First-principles data

Within optB88-vdW//rev-vdW-DF2, Al(CH3)2(ads) on Al3Ta(110) (Al-term., 8.6 CH3O/nm² preadsorbed) (cell cross-section 1.4 nm^2) (remark: the same calculation in rev-vdW-DF2 missed its lab check on clean surfaces; the surface itself rearranges; the layer rearranges into a higher form than its reference, and a lower one may exist; an adsorbed state may be short-lived; the layer has a lower arrangement that the search missed; it binds differently on the clean surface) is found to have a change in adsorption energy from the clean surface (positive if weaker) of -0.13 eV. NH3 adsorbed on Ru(10-15) precovered with 1.8 PhEt per nm² (1.69 nm² cell, PhEt: ethylbenzene) was studied in rev-vdW-DF2 (remark: this method missed its lab check on clean surfaces; the clean surface's cell may differ in width), where its change in adsorption energy from the clean surface (positive if weaker) equals 0.40 eV. Within r2SCAN+rVV10//rev-vdW-DF2, SiH2Cl2 on Ni-terminated δ-Ni2Si(100) (b < a < c setting) with 5.7 CO nm⁻² preadsorbed (cell cross-section 1.05 nm^2) (remark: the same calculation in rev-vdW-DF2 missed its lab check on clean surfaces; the layer rearranges into a higher form than its reference, and a lower one may exist; an adsorbed state may be short-lived; it may split as it lands) is found to have a change in adsorption energy from the clean surface (positive if weaker) of 0.57 eV. TiCpCl3 adsorbed on Al-terminated Al3Ti(110) precovered with 7.1 CH3 per nm² (cell cross-section 1.4 nm^2) was studied in rev-vdW-DF2 (remark: this method missed its lab check on clean surfaces; an adsorbed state may be short-lived; the layer has a lower arrangement that the search missed; the layer is metastable; it binds differently on the clean surface), where its change in adsorption energy from the clean surface (positive if weaker) equals 0.46 eV. Within optB88-vdW//rev-vdW-DF2, OH on Rh(211) in the presence of preadsorbed acac (1.7 ligands/nm²) (1.78 nm² cell, acac: acetylacetonate) (remark: the same calculation in rev-vdW-DF2 missed its lab check on clean surfaces; the clean surface's cell may differ in width) is found to have a change in adsorption energy from the clean surface (positive if weaker) of 0.02 eV. Within rev-vdW-DF2, H adatom on Al/Ni-terminated NiAl(110) pre-dosed with Al(CH3) at 4.9 nm⁻² (cell cross-section 1.64 nm^2) (remark: this method missed its lab check on clean surfaces; the clean surface's cell may differ in width) is found to have a change in adsorption energy from the clean surface (positive if weaker) of 0.09 eV. Ir(MeCp)(cod) adsorbed on Ir(211) precovered with 1.1 (MeCp) per nm² (1.82 nm² cell, cod: 1,5-cyclooctadiene) was studied in rev-vdW-DF2 (remark: this method missed its lab check on clean surfaces; an adsorbate's ring lies on the surface, and has nearly left its metal; it binds differently on the clean surface), where its change in adsorption energy from the clean surface (positive if weaker) equals 0.71 eV. Within RPBE//rev-vdW-DF2, SiHCl2* on Co/Si-terminated CoSi(100) bearing 1.3 pre-adsorbed N,N′-diisopropylacetamidinate (iPr-amd) ligands per nm² (1.56 nm² cell, iPr-amd: N,N'-diisopropylacetamidinate) (remark: the same calculation in rev-vdW-DF2 missed its lab check on clean surfaces; the clean surface's cell may differ in width) is found to have a change in adsorption energy from the clean surface (positive if weaker) of 0.16 eV. Within rev-vdW-DF2, SiH3N(CH3)2(ads) on TaSi2(10-12) (Si-term., 3.9 N(CH3)2/nm² preadsorbed) (cell cross-section 1.53 nm^2) (remark: this method missed its lab check on clean surfaces; an adsorbed state may be short-lived; it may split as it lands; it binds differently on the clean surface) is found to have a change in adsorption energy from the clean surface (positive if weaker) of 1.29 eV. Al(CH3)3 adsorbed on Mo(110) precovered with 4.5 N(CH3)2 per nm² (1.12 nm² cell) was studied in RPBE//rev-vdW-DF2 (remark: the same calculation in rev-vdW-DF2 missed its lab check on clean surfaces; an adsorbed state may be short-lived; it binds differently on the clean surface), where its change in adsorption energy from the clean surface (positive if weaker) equals 0.81 eV. Al(C2H5)3 adsorbed on the Al/Sc-terminated (111) surface of Al3Sc precovered with 2.5 Me-amd per nm² (2.03 nm² cell, Me-amd: N,N'-dimethylacetamidinate) was studied in rev-vdW-DF2 (remark: this method missed its lab check on clean surfaces; the layer rearranges into a higher form than its reference, and a lower one may exist; the clean surface's cell may differ in width), where its change in adsorption energy from the clean surface (positive if weaker) equals 0.64 eV. Within r2SCAN+rVV10//rev-vdW-DF2, SiH2I(ads) on Mo3Si(110) (Si-term., 3.7 PF3/nm² preadsorbed) (cell cross-section 1.35 nm^2) (remark: the same calculation in rev-vdW-DF2 missed its lab check on clean surfaces; an adsorbed state may be short-lived) is found to have a change in adsorption energy from the clean surface (positive if weaker) of 0.20 eV. Within r2SCAN+rVV10//rev-vdW-DF2, Al(CH3)2(ads) on RuAl(100) (Al-term., 11.2 CO/nm² preadsorbed) (cell cross-section 1.07 nm^2) (remark: the same calculation in rev-vdW-DF2 missed its lab check on clean surfaces; the layer rearranges into a higher form than its reference, and a lower one may exist; an adsorbed state may be short-lived; it binds differently on the clean surface) is found to have a change in adsorption energy from the clean surface (positive if weaker) of 1.05 eV. Co(CO)2 adsorbed on Al/Co-terminated CoAl(110) precovered with 5.5 AlCl per nm² (0.91 nm² cell) was studied in optB88-vdW//rev-vdW-DF2 (remark: the same calculation in rev-vdW-DF2 missed its lab check on clean surfaces; the layer rearranges into a higher form than its reference, and a lower one may exist; a ligand is bound by another atom than usual), where its change in adsorption energy from the clean surface (positive if weaker) equals -0.42 eV. hydrogen adatom on Si-terminated CoSi2(111) bearing 6.1 preadsorbed hydrogen atoms per square nanometre (cell cross-section 1.49 nm^2) was studied in r2SCAN+rVV10//rev-vdW-DF2 (remark: the same calculation in rev-vdW-DF2 missed its lab check on clean surfaces; the clean surface's cell may differ in width), where its change in adsorption energy from the clean surface (positive if weaker) equals 0.18 eV. MoF6 adsorbed on Si-terminated tetragonal MoSi2(112) precovered with 3.2 N(CH3)2 per nm² (1.24 nm² cell) was studied in optB88-vdW//rev-vdW-DF2 (remark: the same calculation in rev-vdW-DF2 missed its lab check on clean surfaces; a ligand has nearly left the adsorbed molecule), where its change in adsorption energy from the clean surface (positive if weaker) equals -0.17 eV. Al(CH3)2 adsorbed on Al-terminated θ-CuAl2(001) precovered with 2.2 Me-amd per nm² (1.83 nm² cell, Me-amd: N,N'-dimethylacetamidinate) was studied in optB88-vdW//rev-vdW-DF2 (remark: the same calculation in rev-vdW-DF2 missed its lab check on clean surfaces; the layer has a lower arrangement that the search missed; the clean surface's cell may differ in width), where its change in adsorption energy from the clean surface (positive if weaker) equals -0.46 eV. Within rev-vdW-DF2, Si2H6 adsorbed on (111)-oriented, Ni/Si-terminated NiSi after prior adsorption of 2.6 PF3 per nm² (cell cross-section 1.16 nm^2) (remark: this method missed its lab check on clean surfaces; an adsorbed state may be short-lived; it binds differently on the clean surface) is found to have a change in adsorption energy from the clean surface (positive if weaker) of 0.06 eV. Within optB88-vdW//rev-vdW-DF2, SiH3Cl adsorbed on Si-terminated PtSi(011) (axes b < a < c) precovered with 17.7 Pt per nm² (cell cross-section 1.58 nm^2) (remark: the same calculation in rev-vdW-DF2 missed its lab check on clean surfaces; an adsorbed state may be short-lived; it may split as it lands; it binds differently on the clean surface) is found to have a change in adsorption energy from the clean surface (positive if weaker) of -0.24 eV. Within rev-vdW-DF2, Si2H6 adsorbed on Si-terminated C54-TiSi2(111) precovered with 3.9 (Cp) per nm² (cell cross-section 1.82 nm^2) (remark: this method missed its lab check on clean surfaces; an adsorbed state may be short-lived; the layer has a lower arrangement that the search missed; the clean surface's cell may differ in width; it binds differently on the clean surface) is found to have a change in adsorption energy from the clean surface (positive if weaker) of 0.23 eV. Within rev-vdW-DF2, RhCl(CO)2 adsorbed on (110)-oriented, Al/Rh-terminated RhAl after prior adsorption of 4.0 C2H5 per nm² (cell cross-section 1.01 nm^2) (remark: this method missed its lab check on clean surfaces; an adsorbed state may be short-lived; it may split as it lands) is found to have a change in adsorption energy from the clean surface (positive if weaker) of 0.30 eV. Within r2SCAN+rVV10//rev-vdW-DF2, SiH3SiH2SiH2* on Si-terminated NbSi2(10-12) precovered with 13.7 Si*/nm² (cell cross-section 1.53 nm^2) (remark: the same calculation in rev-vdW-DF2 missed its lab check on clean surfaces; an adsorbed state may be short-lived; the layer has a lower arrangement that the search missed) is found to have a change in adsorption energy from the clean surface (positive if weaker) of 0.82 eV. Within optB88-vdW//rev-vdW-DF2, Si3H8 adsorbed on Si-terminated MnP-type RhSi(011) (axes b < a < c) precovered with 4.4 CH2CHCH2 per nm² (1.58 nm² cell) (remark: the same calculation in rev-vdW-DF2 missed its lab check on clean surfaces; an adsorbed state may be short-lived; it may split as it lands; it binds differently on the clean surface) is found to have a change in adsorption energy from the clean surface (positive if weaker) of 0.27 eV.